{"formula": "Co8V", "sg": "I4/mmm", "xc": "r²SCAN", "remark": "doubtful", "density of states within about 0.2 eV of the Fermi energy [states/eV per atom]": 0.706, "spin polarization around the Fermi energy [%]": -62.63, "G_H [GPa]": 108.9, "Young's modulus E in the Hill approximation [GPa]": 275.5, "C11 [GPa]": 384.3, "C12 [GPa]": 49.42}
{"formula": "(100)-oriented Pd7Mo surface", "sg": "I4/mmm", "case": "9.7 Å film", "xc": "r²SCAN", "density of states within about 0.2 eV of the Fermi energy [states/eV per atom]": 0.936}
{"formula": "(11-20)-oriented YMg6Ca2 surface", "sg": "P6/mmm", "case": "13.6 Å film", "xc": "LDA", "remark": "doubtful", "density of states within about 0.2 eV of the Fermi energy [states/eV per atom]": 1.045}
{"formula": "(10-10)-oriented Bi2Hg surface", "sg": "P-3m1", "case": "15.6 Å film", "xc": "r²SCAN", "density of states within about 0.2 eV of the Fermi energy [states/eV per atom]": 0.448}
{"formula": "TaPt", "sg": "Pmma", "case": "(110) surface, 8.7 Å film", "xc": "PBEsol", "density of states within about 0.2 eV of the Fermi energy [states/eV per atom]": 0.790}
{"formula": "SrPdSb", "sg": "I41md", "case": "(100) surface, 11.2 Å film", "xc": "HSE06", "density of states within about 0.2 eV of the Fermi energy [states/eV per atom]": 0.344}
{"formula": "(001)-oriented Sn2InPd8 surface", "sg": "Immm", "case": "18.2 Å film", "xc": "HSE06", "remark": "doubtful", "density of states within about 0.2 eV of the Fermi energy [states/eV per atom]": 0.258}
{"formula": "(100)-oriented Cu3Rh surface", "sg": "I4/mmm", "case": "7.3 Å film", "xc": "LDA", "density of states within about 0.2 eV of the Fermi energy [states/eV per atom]": 0.862}
{"formula": "(11-20)-oriented Zr3C2 surface", "sg": "R-3m", "case": "5.0 Å film", "xc": "LDA", "density of states within about 0.2 eV of the Fermi energy [states/eV per atom]": 0.772}
{"formula": "(100)-oriented UBN surface", "sg": "Cmcm", "case": "7.1 Å film", "xc": "r²SCAN", "density of states within about 0.2 eV of the Fermi energy [states/eV per atom]": 1.312}
{"formula": "(010)-oriented In3ZrHf2 surface", "sg": "Cmmm", "case": "6.6 Å film", "xc": "r²SCAN", "density of states within about 0.2 eV of the Fermi energy [states/eV per atom]": 0.999}
{"formula": "TiMo4S8Se2", "sg": "Cm", "case": "sheet, 2 layers", "xc": "rVV10", "density of states within about 0.2 eV of the Fermi energy [states/eV per atom]": 0.330}
{"formula": "(0001)-oriented Fr3As surface", "sg": "P6_3/mmc", "case": "5.7 Å film", "xc": "PBEsol", "density of states within about 0.2 eV of the Fermi energy [states/eV per atom]": 0.921}
{"formula": "(10-10)-oriented HfMgAs2 surface", "sg": "R-3m", "case": "6.6 Å film", "xc": "PBEsol", "density of states within about 0.2 eV of the Fermi energy [states/eV per atom]": 0.408}
{"formula": "CaPt6B2", "sg": "P6/mmm", "xc": "SG4", "density of states within about 0.2 eV of the Fermi energy [states/eV per atom]": 0.306}
{"formula": "Pt2Hf", "case": "(101) film, about 13 Å thick ({301} on the underlying tetragonal axes), with Cu for the outermost Pt", "xc": "PBEsol", "density of states within about 0.2 eV of the Fermi energy [states/eV per atom]": 0.457}
{"formula": "TiMoC", "sg": "I41md", "case": "(110) surface, 6.0 Å film", "xc": "HSE06", "density of states within about 0.2 eV of the Fermi energy [states/eV per atom]": 0.305}
{"formula": "Pd2PtHf", "case": "(100) film, about 10 Å thick ({110} on the underlying tetragonal axes), with Ag for the outermost Pd", "xc": "LDA", "density of states within about 0.2 eV of the Fermi energy [states/eV per atom]": 0.513}
{"formula": "(110)-oriented AlGa2Ni3 surface", "sg": "P4/mmm", "case": "6.1 Å film", "xc": "HSE06", "density of states within about 0.2 eV of the Fermi energy [states/eV per atom]": 0.425}
{"formula": "Nb9Ta", "sg": "P4/mmm", "xc": "rMS-RPBEl", "density of states within about 0.2 eV of the Fermi energy [states/eV per atom]": 1.519}
{"formula": "Fe8Al2Si", "sg": "C2/m", "case": "(100) surface, 5.0 Å film", "xc": "HISS", "density of states within about 0.2 eV of the Fermi energy [states/eV per atom]": 0.234, "spin polarization around the Fermi energy [%]": -9.91, "maximum site-projected spin moment [μB]": 3.188}
{"formula": "Bi2In8Au", "case": "(100) film, about 8 Å thick (on the ordered crystal's own axes), with Ga for the outermost In", "xc": "LDA", "density of states within about 0.2 eV of the Fermi energy [states/eV per atom]": 0.501}
{"formula": "(001)-oriented dinickel boride surface", "sg": "Pnma", "case": "12.5 Å film", "xc": "MS1", "density of states within about 0.2 eV of the Fermi energy [states/eV per atom]": 0.599}
{"formula": "BaCaSb", "sg": "P4/nmm", "case": "(100) surface, 4.9 Å film", "xc": "vdW-DF3-opt1", "density of states within about 0.2 eV of the Fermi energy [states/eV per atom]": 1.590}
{"formula": "(010)-oriented NiCuMg2Ge2 surface", "sg": "Ibam", "case": "6.2 Å film", "xc": "r2SCAN+rVV10", "density of states within about 0.2 eV of the Fermi energy [states/eV per atom]": 0.634}
{"formula": "Rh2LaP2", "sg": "I4/mmm", "xc": "HSE06", "density of states within about 0.2 eV of the Fermi energy [states/eV per atom]": 0.307}
{"formula": "(010)-oriented AlIr2Mg2 surface", "sg": "Immm", "case": "8.3 Å film", "xc": "v2-sregTM", "density of states within about 0.2 eV of the Fermi energy [states/eV per atom]": 0.890}
{"formula": "MgScGa", "sg": "Pnma", "case": "(001) surface, 8.3 Å film", "xc": "r²SCAN", "density of states within about 0.2 eV of the Fermi energy [states/eV per atom]": 0.989}
{"formula": "(001)-oriented RuNb2 surface", "sg": "I4/mmm", "case": "4.8 Å film", "xc": "r²SCAN", "density of states within about 0.2 eV of the Fermi energy [states/eV per atom]": 1.302}
{"formula": "(11-20)-oriented Hf3N surface", "sg": "P6_322", "case": "13.8 Å film", "xc": "optPBE-vdW", "density of states within about 0.2 eV of the Fermi energy [states/eV per atom]": 0.868}
{"formula": "MoVTa", "case": "(100) film, about 8 Å thick (on the ordered crystal's own axes), with Ti for the outermost V", "xc": "PBEsol", "density of states within about 0.2 eV of the Fermi energy [states/eV per atom]": 0.938}
{"formula": "Pd3Sc2Mg", "sg": "P4/mmm", "xc": "BLYP", "density of states within about 0.2 eV of the Fermi energy [states/eV per atom]": 0.525}